Calculations on B7AlAs2Sb6 (space group Pm) with PET-MAD-S 1.6 (machine-learned potential) yield a ΔH_f of 0.27 eV/atom.
Calculations on GaAl4PSb4 (space group R3m) with MACE-MPA-0 (machine-learned potential) yield a ΔH_f of -0.20 eV/atom.
With MACE-MPA-0 (machine-learned potential), we obtain for KYSiSe₂S₂ (space group #4) a ΔH_f of -1.34 eV/atom.
With DFT (LDA), we obtain for Sc₄AlSeS₂ (space group #10) (remark: doubtful: it includes the strain energy of another functional's geometry) a ΔH_f of -1.50 eV/atom.